Within r2SCAN, Ru_i diffusion in cubic Y2O3 (path: the lowest for long-range travel, charge +1) (remark: a change of spin could lower the barrier; the supercell may bias an open shell's anisotropy; not checked against measurements) is found to have a strain derivative of the migration barrier for biaxial strain in the (001) plane (tensile positive), minimum over orientations of -76 meV/%, a strain derivative of the migration barrier for biaxial strain in the (001) plane (tensile positive), maximum over orientations of 12 meV/%, a smallest signed change in migration barrier per unit tensile strain over all orientations, uniaxial stress along [110] of -76 meV/% and a (∂E_m/∂ε)_max over orientations, uniaxial stress along [110], tension positive of 76 meV/%.
Within HSE06-D3(BJ)//r2SCAN+rVV10 with a ωB97M-V cluster correction, the reaction F* + H* → HF(g) (recombinative desorption) at two bonded surface atoms (Ge-F and Sn-H) on otherwise H-covered Ge(110) (1.36 nm² cell) (remark: not checked against measurements) is found to have an overall reaction energy, products separated of 1.43 eV, a pre-desorption reaction energy (to adsorbed products) of 1.08 eV and an energy cost of desorbing the gaseous product from the surface of 0.35 eV.
the abstraction reaction Ni(dmap)2 + OH -> Ni(CH3N(CH2)CH2CH(CH3)O)(dmap) + H2O (gas phase) (dmap: 1-dimethylamino-2-propoxide) was studied in ωB97X-D3(BJ) (ωB97X-V for some structures) (remark: spin-contaminated), where its Δ_rS(298 K, 1 bar) equals 32.7 J/(mol K) and its ΔZPE of reaction equals -6.4 kJ/mol.
Within r2SCAN, an O atom (bonded to 3 In; 3.49 Å from the defect) at an O vacancy holding one H (charge -1; as H on metal; the missing O was bonded to 4 In; nearest metals In at 2.2 Å, In at 2.3 Å, In at 2.5 Å, In at 2.6 Å and Ga at 3.5 Å) in amorphous indium gallium zinc oxide with an atomic ratio of In:Ga:Zn = 3:1:1 (remark: not checked against measurements; a learned potential made the glass; it may ionize in a larger cell; metals trap two of the electrons, and in HSE06 such forms are almost never as stable as charge +1; without the cell's charged background, about 0.2 eV higher per unit of positive charge; with the core hole its sign may differ) is found to have an initial-state O 1s core-level binding energy shift relative to the O average in the defect-free film of -0.04 eV and an O 1s BE shift (initial state only, same atom, defective minus pristine) of 0.02 eV.